DFT results

CrTa2O5N (Cmmm, no. 65); r²SCAN+U; magnetic moment 0.00 μ_B/atom
Ho6CoBi2 (P-62m, no. 189); r²SCAN+rVV10; E_form -0.56 eV per atom
(C6H10O4N2)Cl2 (P-1, no. 2); r²SCAN+rVV10 shifted to the HSE06 gap; n(589 nm) at 47° from c 1.58; refractive index n at 44° from [010] (λ = 589 nm) 1.87; refractive index at 589 nm for light polarized at 45° to a 1.98
NaBaFe4As4 (Cmmm); r²SCAN; avg. Bader charge (Na) 0.86 e; avg. Bader charge (Ba) 1.35 e; avg. Bader charge (Fe) 0.53 e; avg. Bader charge (As) -1.08 e